First-principles data

Within PBEsol, PbCd3SeTe3 [R3m] is found to have a m_e* of 0.13 mₑ.
Within MS1, FeAlSn [I4mm] is found to have a DOS within ~0.2 eV of E_F of 0.188 states/eV per atom, an average v_F of 5.985 10⁵ m/s, a spin polarisation in the vicinity of the Fermi level of 85.75 % and a maximum site-projected spin moment of 1.258 μB.
PoBiBr [P3m1] was studied in rev-vdW-DF2 (remark: without LO-TO splitting), where its highest-frequency Γ mode without LO–TO splitting equals 138 cm⁻¹.
Hg5CrNi2O8 [P4/mmm] was studied in SevenNet-0 (machine-learned potential) (remark: doubtful: the cell is unstable against strain in DFT), where its elastic constant C11 equals 215.5 GPa, its elastic constant C12 equals 151.9 GPa, its elastic constant C13 equals 106.6 GPa, its elastic constant C33 equals 97.85 GPa and its elastic constant C44 equals -12.55 GPa.
Within PBEsol, WMoRuCu [Pmm2] (pressure: 2.5 GPa) is found to have a calculated E_gap of 0.0 eV.
CaP4 [P2_1/c] was studied in PBEsol (remark: doubtful: the gap is so narrow that the bands may be inverted), where its direction-averaged hole mass m_h (harmonic mean) equals 0.535 mₑ.
Within PBEsol+U, potassium manganese fluoride (KMnF3) [I4/mcm] (uniaxial [001] strain of -1.5%) (remark: not the ground state) is found to have a magnetic moment of 1.0 μB per atom.
FePtNi2Si5 [Imm2] was studied in PBEsol, where its DOS within ~0.2 eV of E_F equals 0.509 states/eV per atom and its spin polarisation in the vicinity of the Fermi level equals -3.40 %.
Within PET-OMAD-S (machine-learned potential), Ga7N2As3Sb2 [R3m] is found to have a cell volume per atom of 21 A^3/atom.
Within rVV10, C10H4Br4N2 [Cc] (pressure: 4 GPa) (remark: without LO-TO splitting) is found to have a highest-frequency Γ mode without LO–TO splitting of 3176 cm⁻¹.
Within HSE06+D3(BJ), Sn2PtSe5S [Cm] is found to have a calculated lowest direct band-gap energy E_dir of 1.582 eV.
Y2ZnSnN4 [Pm] was studied in PBEsol, where its G_H equals 32.75 GPa, its Hill-averaged Young's modulus equals 88.67 GPa, its VRH Poisson's ratio equals 0.354, its longitudinal acoustic velocity (polycrystalline average) equals 5.088 km/s, its polycrystalline shear wave velocity equals 2.421 km/s and its Debye temperature Θ_D from the average sound velocity equals 325.0 K.
Within r2SCAN50, MoTlOCl4 [C2] (+3% uniaxial strain along [001]) is found to have a calculated E_gap of 4.5 eV.
Ti2Al2C3 [C2/m] ([001], [010] shear strain component = +6.75%) was studied in MS-PBEl, where its DOS within ~0.2 eV of E_F equals 0.324 states/eV per atom.
Nb9AsO25 [P4/n] (+3% uniaxial strain along [110]) was studied in PET-MAD-S 1.6 (machine-learned potential), where its cell volume per atom equals 14 A^3/atom.
La2AuAgSi2 [P-6m2] was studied in SevenNet-0 (machine-learned potential), where its G_H equals 23.14 GPa, its Hill-averaged Young's modulus equals 63.04 GPa, its elastic constant C11 equals 115.0 GPa, its elastic constant C12 equals 70.26 GPa, its elastic constant C13 equals 57.40 GPa and its elastic constant C33 equals 93.84 GPa.